| Crystal | Method | d(C_ads–Mo_surf), shortest [Å] | d(O_ads–Mo_surf), shortest [Å] | Longest C-C bond length in the adsorbate [Å] | d_max(C-H) within the adsorbate [Å] | Carbon–oxygen bond length in the adsorbate [Å] |
|---|---|---|---|---|---|---|
| CHCH(C)O on the (111) surface of molybdenum | rev-vdW-DF2 | 2.11 | 2.09 | 1.52 | 1.11 | 1.54 |